Computed values

With r2SCAN, we obtain for W2B in I4/mcm (+4.5% uniaxial strain along [100]) (remark: without LO-TO splitting) a highest phonon wavenumber at q = 0 (without LO–TO splitting) of 579 cm-1.